DFT results

Within vdW-DF-cx, SrLaAgSn (F-43m) is found to have a mean density of states in a window of roughly ±0.2 eV centred on E$_F$ of 0.522 states/eV per atom and a mean Fermi speed of 3.363 10⁵ m/s.
AlRu$_2$Si (Fm$\bar{3}$m) was studied in RPA@r²SCAN, where its E$_f$ equals -0.67 eV/atom.
Within SevenNet-l3i5+D3(BJ) (machine-learned potential), Nb$_2$TaN$_3$ (Imm2) is found to have a lowest optical-branch frequency at the BZ center (negative for an imaginary mode) of 64.07 cm-1.
CaAuSi3 (I4mm) was studied in N12, where its volume equals 17.6 Å3/atom.
Within r²SCAN, ordered Mg$_{0.25}$Cd$_{0.25}$Zn$_{0.5}$S (P$\bar{4}$2m) ((001)-plane biaxial strain: -1%) is found to have a lowest optical-branch frequency at the BZ center (negative for an imaginary mode) of 69.91 cm-1.
Cu$_2$BaSi (Pmmn) (at the lattice parameters of BaNi$_2$Si) was studied in GGA-PBEsol, where its ρ(300 K) equals 37.1 μΩ·cm.
Within LAK, LuWN3 (Pm) (remark: doubtful: it includes the strain energy of another functional's geometry) is found to have an E$_f$ of -1.15 eV/atom.
ordered Zn$_{0.75}$Hg$_{0.25}$S$_{0.75}$Se$_{0.25}$ (Pm) was studied in r²SCAN+D4, where its E$_f$ equals -0.77 eV/atom.